RuCuCo2Al4 (I4/mmm), neutral missing ruthenium atom (v_{Ru}), relative to the pure elements, supercell of 32 atoms
functional: DFT-PBEsol
E_form: 1.41 eV

GaAl3As2Sb2 (R3m), neutral Al vacancy (site 3 of 3), 32-atom cell, from the pure elements
functional: SG4
remark: doubtful
E_form: 1.90 eV

Rb2CuTaS4 (Fddd), neutral Rb vacancy, 32-atom cell, from the pure elements
functional: BEEF-vdW
remark: doubtful: it includes the strain energy of another functional's geometry
E_form: 3.38 eV

NaBiHf2O6 (R3), neutral sodium on the hafnium site (Na_{Hf}) (site 2 of 2), relative to the pure elements, supercell of 40 atoms
functional: SevenNet-l3i5 (machine-learned potential)
E_form: 9.83 eV

Ti4Si3Ge (P2/m), neutral Ti-on-Si antisite (site 3 of 3), 32-atom cell, from the pure elements
functional: r2SCAN+D3(BJ)-ATM
E_form: 0.59 eV

Y4Sn3 (I-43d), neutral Y vacancy, 28-atom cell, Y-rich
functional: DFT (LDA)
remark: doubtful: it includes the strain energy of another functional's geometry
E_form: 3.36 eV

W2ReO9 (Cmmm), neutral missing oxygen atom (v_{O}) (site 1 of 4), relative to the pure elements, supercell of 24 atoms
functional: DFT-r2SCAN
E_form: 3.75 eV

Ag2Cu3In (P3m1), neutral missing copper atom (v_{Cu}) (site 3 of 6), relative to the pure elements, supercell of 48 atoms
functional: DFT-PBEsol
E_form: 0.76 eV

La2O (P4/mmm), neutral O vacancy, 24-atom cell, La-rich
functional: DFT-PBEsol
E_form: 0.66 eV

KLaGeS4 (P21), neutral germanium on the sulfur site (Ge_{S}) (site 3 of 4), relative to the pure elements, supercell of 28 atoms
functional: DFT-r2SCAN
E_form: 4.05 eV

Ir2ZnAl (P4/mmm), neutral missing iridium atom (v_{Ir}), relative to the pure elements, supercell of 32 atoms
functional: r2SCAN+D3(BJ)-ATM
remark: doubtful: it includes the strain energy of another functional's geometry
E_form: 1.89 eV

HfGeO4 (I41/amd), neutral missing oxygen atom (v_{O}), relative to the pure elements, supercell of 36 atoms
functional: r2SCAN+rVV10
E_form: 4.10 eV